When a (30-31) slab of La-Co-Al compound LaCo<sub>2</sub>Al<sub>9</sub> [#191] (without spin polarization) is calculated with DFT-PBEsol, the surface energy per unit area is 1.4 J/m2.
When a (001) slab of cesium nickel antimonide (CsNi<sub>2</sub>Sb<sub>2</sub>) [#139] (without spin polarization) is calculated with r2SCAN+rVV10, the surface energy per unit area is 0.4 J/m2.
We ran DFT (r2SCAN) on a (11-20) slab of lanthanum silicide (La<sub>3</sub>Si<sub>2</sub>) [#148] and found that its surface energy per unit area is 0.9 J/m2.
We ran DFT (r2SCAN) on the (001) surface of Mn2Rh3Bi [P4/nmm] and found that its surface energy per unit area is 1.5 J/m2.
We ran DFT (r2SCAN) on a (01-12) slab of lead cobalt manganese fluoride (PbCoMnF<sub>6</sub>) [#146] (remark: may be polar) and found that its surface energy per unit area is 0.5 J/m2.
When a (134) slab of strontium tin selenide (SrSn<sub>2</sub>Se<sub>5</sub>) [#63] is calculated with r2SCAN+rVV10, the surface energy per unit area is 0.5 J/m2.
We ran r2SCAN+rVV10 on a (001) slab of CaLaSbO [#129] and found that its surface energy per unit area is 0.5 J/m2.
When a (110) slab of ordered Mg<sub>0.5</sub>Zn<sub>0.5</sub>Sn<sub>0.5</sub>Ge<sub>0.5</sub>N<sub>2</sub> [#7] is calculated with DFT (r2SCAN) (remark: may be polar), the surface energy per unit area is 1.8 J/m2.
We ran DFT (r2SCAN) on the (10-17) surface of HfAl8C7 [R-3m] (remark: may be polar) and found that its surface energy per unit area is 2.1 J/m2.
When the (100) surface of Sr3Ge2 [P4/mbm] is calculated with DFT (r2SCAN), the surface energy per unit area is 0.6 J/m2.
We ran DFT (r2SCAN) on the (110) surface of L12 TaCo3 [Pm-3m] and found that its surface energy per unit area is 2.9 J/m2.
When the (111) surface of Tl2ZnCl4 [Pnma] is calculated with r2SCAN+rVV10, the surface energy per unit area is 0.2 J/m2.